Calculated properties

At the transition-state theory on HSE06-D3(BJ)//r²SCAN+rVV10 level, the reaction [C5H7O2]* + Ru(chd)(CO)3 → [C5H7O2]Ru(chd)(CO)2* + CO (Ru(chd)(CO)3 = tricarbonyl(1,3-cyclohexadiene)ruthenium) at a full inhibitor layer of acetylacetone (enol) (bound by Hacac + NH2* → C5H7O2* + NH3; 3.4 per nm²), less one molecule per cell, on amorphous Si3N4 with 4.3 NH2 and 4.3 NH per 100 Å² of surface (supercell area 1.16 nm², p_gas = 10 Pa) (remark: not checked against measurements; a lower path may exist; from a constrained structure, not a true saddle; its edge-sharing tetrahedra may be unusually reactive; one patch of a glass that a learned potential made; the slab has a lower form; with estimated vibrations) shows an Arrhenius activation energy of the reaction from the adsorbed state at 250 °C of 1.98 eV, a log10 of the rate constant from the adsorbed state in s⁻¹ at 250 °C of -5.6, a decadic logarithm of the reverse reaction rate constant, k in s⁻¹, at 250 °C of 8.2 and a log10 of the reaction probability per impingement at T = 250 °C of -17.4.
According to r2SCAN, interstitial N in Nb (Im-3m) (most stable site, N next to 6 Nb) (remark: rough, from a coarse k-mesh) has a defect relaxation volume of 7.3 Å^3.
At the PBEsol (partly with r²SCAN force constants) + T-matrix and Boltzmann transport level, B on Mg's site in MgO (Fm-3m) (charge +1, B relaxed off the site, no free-carrier scattering, 1e20 defects/cm³) (remark: the same calculation in r2SCAN missed its lab check on dopants that give free carriers; the defect's scattering is probably a little low) shows a reduction in lattice thermal conductivity at 300 K of 25 % and an increase in thermal resistivity at 300 K of 6.3 m K/kW.
At the harmonic transition-state theory on RPBE//rev-vdW-DF2 level, decomposition of surface-bound SiClOH to SiOH* and Cl* on Ru/Si-terminated CsCl-type RuSi (110) shows a log10 kf(200 °C) in s⁻¹ of 5.4, a log10 kf(300 °C) in s⁻¹ of 6.6, a log10 kf(400 °C) in s⁻¹ of 7.5 and a log10 kb (s⁻¹ per site, unit coverages) at 300 °C of 11.3.
According to PBE0-D3(BJ)//ωB97X-D3(BJ), the gas-phase dissociation ZrCl4(NHMe2) → ZrCl4 + HNMe2 (remark: not checked against measurements) has a bond strength (BDE, 0 K) of 1.06 eV.
At the r²SCAN+rVV10 on rev-vdW-DF2 geometries level, an ordered monolayer of the thiol C4H10S (R-SH → RS* + ½ H2, R = butyl) on bare Au(111) (3.92 molecules per nm², 2 per cell) (remark: this kind of calculation missed its lab check; without the metal adatoms that real thiolates bind; such changes were mostly too negative; without the herringbone reconstruction) shows a work function shift ΔΦ on coating of -1.25 eV.
At the transition-state theory on optB88-vdW//r²SCAN+rVV10 level, the reaction O-H* + Ru(tmm)(CO)3 → O-Ru(CO)3(tmm·H)* (Ru(tmm)(CO)3 = tricarbonyl(trimethylenemethane)ruthenium) on Cu2O(100) with 5.6 bridging OH/nm² (model of native copper oxide) (supercell area 1.43 nm², p_gas = 10 Pa) (remark: r2SCAN+rVV10 missed its lab check on sticking probabilities; with estimated vibrations) shows an Arrhenius activation energy of the reaction from the adsorbed state at 250 °C of 0.87 eV, a log10 of the rate constant from the adsorbed state in s⁻¹ at 250 °C of 3.9, a decadic logarithm of the reverse reaction rate constant, k in s⁻¹, at 250 °C of 7.0 and a log10 of the forward rate per site in s⁻¹ at 250 °C, ignoring the reverse reaction of -2.7.
According to harmonic transition-state theory on RPBE//rev-vdW-DF2, the reaction MoOBr3* → MoOBr2* + Br* on Mo(110) precovered with 8.9 C per nm² (1.12 nm² cell) (remark: the surface itself rearranges; the layer rearranges into a higher form than its reference, and a lower one may exist; an adsorbed state may be short-lived; the layer rearranges into a lower form than its reference; the layer has a lower arrangement that the search missed; may include a further rebuilding of the surface) has a log10 kb (s⁻¹ per site, unit coverages) at 300 °C of -1.4.
According to HSE06 ΔSCF on HSE06+D3(BJ) geometries, the mean line of the regular S atoms inside the monolayer MoS2 in a stack of amorphous SiO2/monolayer MoS2 stack (remark: one small model of the interface) has a core-level S 2p3/2 binding energy (from the valence band maximum of monolayer MoS2, calibrated to one measured line) of 160.83 eV.
At the ωB97M-V/SMD//B3LYP-D4 level, the rupture of the Si–N linkage of Si(NH2)3-NHSiH3, a molecular model of silicon nitride, by HF together with H3PO4 in aqueous medium (associative mechanism, 3 additional explicit waters, preformed etchant complex at 1 mol/L) (remark: this method missed its lab check; in ωB97M-V/SMD it lies below a neighboring minimum, so is no barrier from that side) shows a Gibbs energy ΔG of transition state 2 (transfer of hydrogen) relative to the infinitely separated reactants at 25 °C of -73.6 kJ mol⁻¹ and a G_rel of the 4th TS (H transfer, 25 °C, zero at separated reactants) of -99.2 kJ mol⁻¹.
According to ωB97M-V//r²SCAN+rVV10, the reaction Si-H* + SiH2(NEt2)2 → Si-SiH2(NEt2)* + HNEt2 (ligand exchange on a hydrogen-ended surface) on Si(100)-(2×1), with one H on each dimer atom (1.18 nm² cell) (remark: not checked against measurements; a higher saddle may lie on the way; a lower path may exist; crowded by its periodic images; the by-product is still bonded; the saddle covers only part of the step; the saddle may be that of another motion) has a ΔE‡_rev (adsorbed products) of 0.18 eV.
According to binary-encounter-Bethe (BEB) theory on Hartree-Fock orbitals with an ωB97M-V threshold, gaseous ZrHCl2 (name: dichlorohydridozirconium) (remark: not checked against measurements; Hartree-Fock's electronic state may differ from DFT's) has a ⟨σ_ion v⟩ for Maxwellian electrons at kT_e = 2 eV of 3.7e-16 m³/s, a ⟨σ_ion v⟩ for Maxwellian electrons at kT_e = 3 eV of 2.7e-15 m³/s, a ⟨σ_ion v⟩ for Maxwellian electrons at kT_e = 5 eV of 1.7e-14 m³/s and a ⟨σ_ion v⟩ for Maxwellian electrons at kT_e = 10 eV of 8.3e-14 m³/s.